{"compound": "stannite copper manganese tin selenide", "method": "PBEsol", "density of states within about 0.2 eV of the Fermi level [states/eV per atom]": 0.178, "spin polarisation near the Fermi level [%]": 8.95, "largest spin moment on one atom [μB]": 4.684}
{"compound": "SbSe3", "space_group": "P4/mmm", "system": "lattice fixed to that of AgSe3", "method": "PBE", "density of states within about 0.2 eV of the Fermi level [states/eV per atom]": 0.489, "mean Fermi velocity [10⁵ m/s]": 11.91}
{"compound": "Hf2CoNi3Si4", "space_group": "C222", "system": "under biaxial strain of -2.25% in the (100) plane", "method": "r2SCAN", "density of states within about 0.2 eV of the Fermi level [states/eV per atom]": 0.407, "spin polarisation near the Fermi level [%]": 0.84, "largest spin moment on one atom [μB]": 0.975}
{"compound": "TaPtSi2", "space_group": "Pmn21", "method": "PBEsol", "density of states within about 0.2 eV of the Fermi level [states/eV per atom]": 0.533}
{"compound": "TeMoO6", "space_group": "Pm", "method": "r2SCAN", "remark": "doubtful", "density of states within about 0.2 eV of the Fermi level [states/eV per atom]": 0.059}
{"compound": "LiHg", "space_group": "P-6m2", "method": "PBE+D3(BJ)", "density of states within about 0.2 eV of the Fermi level [states/eV per atom]": 0.431, "mean Fermi velocity [10⁵ m/s]": 9.245}
{"compound": "Li4Na2HgPb", "space_group": "P4/mmm", "system": "(001) plane strained biaxially by +1.6%, remaining dimensions unchanged", "method": "BLYP", "density of states within about 0.2 eV of the Fermi level [states/eV per atom]": 0.441, "energy relative to the unstrained cell [meV/atom]": 1.942, "mean in-plane stress, positive in tension [GPa]": 0.850}
{"compound": "ZrSi", "space_group": "Cmmm", "method": "PBEsol", "density of states within about 0.2 eV of the Fermi level [states/eV per atom]": 0.464, "mean Fermi velocity [10⁵ m/s]": 4.750}